Calculated properties

- Ag2C2CaO6 in P-1, #2: optB86b-vdW ρ 4.51 g cm⁻³, formation energy ΔE_cp relative to the most competing phases 29 meV/atom
- AlLi2Pd in F-43m, #216: r2SCAN ρ 4.38 g cm⁻³, formation energy ΔE_cp relative to the most competing phases 11 meV/atom, cohesion energy 3.23 eV per atom, N(E_F) 0.35 per eV per atom
- Cd2O(OH)2 in P-3m1: r2SCAN+D4 ρ 5.95 g cm⁻³, formation energy ΔE_cp relative to the most competing phases 31 meV/atom
- GaO3Y in R-3, #148: r2SCAN ρ 5.76 g cm⁻³, formation energy ΔE_cp relative to the most competing phases 162 meV/atom, cohesion energy 5.97 eV per atom
- Pd5CuP in P4/mmm: r2SCAN ρ 10.23 g cm⁻³, formation energy ΔE_cp relative to the most competing phases 11 meV/atom, cohesion energy 4.30 eV per atom, N(E_F) 0.42 per eV per atom
- L12 TiZn3: r2SCAN ρ 6.94 g cm⁻³, formation energy ΔE_cp relative to the most competing phases 1 meV/atom, cohesion energy 2.49 eV per atom, N(E_F) 0.62 per eV per atom
- BFeMn in C2/m, #12: r2SCAN ρ 7.14 g cm⁻³, formation energy ΔE_cp relative to the most competing phases 88 meV/atom, cohesion energy 4.92 eV per atom, N(E_F) 0.39 per eV per atom
- CrGeO5Tb in Pbam, #55: r2SCAN+U ρ 6.82 g cm⁻³, formation energy ΔE_cp relative to the most competing phases -21 meV/atom
- cadmium selenide in P63mc, #186: r2SCAN ρ 5.52 g cm⁻³, formation energy ΔE_cp relative to the most competing phases -417 meV/atom, cohesion energy 2.57 eV per atom [expt.: CdSe (hexagonal 6mm, P63mc): density = 5684 kg/m³]
- Cd2Zn2TeSe3 in C2: r2SCAN+rVV10 ρ 5.62 g cm⁻³, formation energy ΔE_cp relative to the most competing phases 25 meV/atom, cohesion energy 2.78 eV per atom
- Ag2S in P212121: r2SCAN ρ 7.50 g cm⁻³, formation energy ΔE_cp relative to the most competing phases 21 meV/atom, cohesion energy 3.00 eV per atom, N(E_F) 0.02 per eV per atom [expt.: Ag2S (P21/c): cohesive energy = 3.03 eV per atom (heats of formation); Ag2S (argentite): density = 7.04 g/cm³ (given as specific gravity, natural mineral)]
- Ca2Pt6Si in C2/m, #12: r2SCAN ρ 13.40 g cm⁻³, formation energy ΔE_cp relative to the most competing phases 29 meV/atom, cohesion energy 5.67 eV per atom, N(E_F) 0.31 per eV per atom